Calculated properties

## ZnInGaO4 in R3m, Na on In's site
r2SCAN with HSE06 band edges + a polaron self-interaction correction results
remark: such peaks were too low in GaN
luminescence peak if a centre of charge -1 captures an electron radiatively: 1.14 eV

## AlMe2Cl adsorbed on θ-TaN(0001), with a full layer of NH in the places of the next N, coverage 1.12 per nm², intact
r2SCAN+rVV10 results
remark: an idealized termination
shortest bond from adsorbate Al to surface N: 1.99 Å
N-H(surf)···Cl hydrogen bond length (shortest, H···Cl): 2.49 Å
largest change in Al-Cl bond length on adsorption: 0.123 Å
largest change in Al-C bond length on adsorption: 0.043 Å

## isolated slab with 8 metal-atom layers built from bulk P21/c ZrO$_{2}$ in the (110) orientation, with 4 H2O taken up on each face per 39 Å² cell
r2SCAN+rVV10 results
remark: not checked against measurements
effective coordination number (ECN) in cation layer 1 from the surface, top and bottom averaged: 6.6
effective coordination number (ECN) in cation layer 2 from the surface, top and bottom averaged: 6.8
effective coordination number (ECN) in cation layer 3 from the surface, top and bottom averaged: 6.7
effective coordination number (ECN) in cation layer 4 from the surface, top and bottom averaged: 6.7

## monoclinic (P21/c) Hf0.5Zr0.5O2 with Mg on 3.12% of the cation sites and compensating vacancies on 1.56% of the O sites, clamped to the polar phase's (111) plane at +2% biaxial strain, in its own lowest orientation, one quasi-random Zr16Hf15MgO63 cell
r2SCAN+rVV10 results
O effective coordination number: 3.4
mean bond distance of O to its bonded neighbours: 2.127 Å

## β-Ga$_{2}$O$_{3}$, V$_\text{Ga}$-V$_\text{O}$ complex, charge 0, spin 1/2, on the Ga site with 4 O at a mean 1.84 Å and the O site with 3 Ga at a mean 1.91 Å, about Cs symmetry, nucleus: Ga with 4 O at 1.82 to 1.87 Å, 4.29 Å from the atom with the most spin
PBEsol on HSE06 geometries results
remark: the isotropic part lacks core polarization
⁶⁹Ga isotropic hyperfine coupling: -7.39 MHz
⁶⁹Ga anisotropic hyperfine parameter b (A∥ = a + 2b): 0.48 MHz

## β-N$_{4}$Si$_{3}$, C$_\text{Si}$, charge 0, Cs symmetry, local vibrational mode: the 2nd highest of 3, in a phonon gap
HSE06 at r2SCAN's lattice results
remark: its lab check passed, but had no case like this; may lie within the host's longitudinal optical band
harmonic wavenumber: 777 cm^-1

## polar orthorhombic (Pca21) Hf0.5Zr0.5O2 with Ca on 6.25% of the cation sites and compensating vacancies on 3.12% of the O sites, (001) film at +2% biaxial strain, one quasi-random Hf15Zr15Ca2O62 cell
r2SCAN+rVV10 results
density ρ: 7.635 g/cm³
effective frequency of the polar phonons: 281 cm^-1

## N at the CSL interface of Ir(111) with two graphene layers, one solute atom per 0.83 nm², matched at 13:16 surface cells, rotated by 13.9°, graphene strained by -0.5% and -0.5%
RPBE+D4 results
remark: the same calculation in r2SCAN missed its lab check; an idealized interface, with no sites tried inside the graphene
change in work of separation per solute atom (Rice-Wang model, solute left on the graphene surface, negative for embrittlement): 4.57 eV

## Rh(111) surface reaction step Zn(C$_{2}$H$_{5}$)(s) + RhCl(CO)$_{2}$(s) → Zn(C$_{2}$H$_{5}$)Cl(s) + Rh(CO)$_{2}$(s), with (s) denoting an adsorbed surface species
harmonic transition-state theory on r2SCAN+rVV10//rev-vdW-DF2 results
remark: the same calculation in rev-vdW-DF2 missed its lab check on barriers; no saddle was found on the path; the slab's lower magnetic state isn't used; a reactant or product has no intact minimum
lg(k$_{f}$/s⁻¹) at 200 °C, site-normalised, unit coverages: 11.7
lg(k$_{f}$/s⁻¹) at 300 °C, site-normalised, unit coverages: 12.0
lg(k$_{f}$/s⁻¹) at 400 °C, site-normalised, unit coverages: 12.2

## adsorbed SiH$_{3}$SiHSiH$_{3}$ on tetragonal MoSi$_{2}$(112) (Si termination, Si precoverage 16.9 nm⁻²), 1.24 nm² cell
rev-vdW-DF2 results
remark: this method missed its lab check on clean surfaces; the surface itself rearranges; the layer rearranges into a lower form than its reference; the layer has a lower arrangement that the search missed
energy of formation from SiH$_{4}$(g) and H$_{2}$(g): -1.16 eV
ΔΔE_ads vs. clean surface (positive = weaker binding): -0.07 eV

## O vacancy with added N near the amorphous HfO$_{2}$/amorphous In$_{3}$GaZn$_{2}$O$_{8}$ interface, 0.5 Å into the amorphous In3GaZn2O8 from interface 2
HSE results
remark: one site in one model; the glass itself may hold the carrier; includes a wider rearrangement of the stack; this method missed its lab check
thermodynamic transition level ε(+1/-1) relative to the valence band maximum of amorphous In$_{3}$GaZn$_{2}$O$_{8}$: 2.22 eV

## sapphire (Al$_{2}$O$_{3}$), Au$_\text{Al}$, in its lowest form at each charge
HSE results
remark: the supercell may bias an open shell's anisotropy; not checked against measurements
thermodynamic transition level ε(-1/-2) relative to the valence band maximum at a hydrostatic volumetric strain of -1.5%: 4.200 eV
thermodynamic transition level ε(-1/-2) relative to the valence band maximum at a hydrostatic volumetric strain of +1.5%: 4.058 eV
(-1/-2) charge transition level above the VBM at -2% biaxial strain in the (001) plane: 4.294 eV
(-1/-2) charge transition level above the VBM at +2% biaxial strain in the (001) plane: 3.765 eV
Fermi level above E$_{V}$ at which the stable charge state changes between -1 and -2, for the lowest-energy defect orientation at -1% strain under uniaxial stress along [100]: 4.186 eV
Fermi level above E$_{V}$ at which the stable charge state changes between -1 and -2, for the lowest-energy defect orientation at +1% strain under uniaxial stress along [100]: 4.096 eV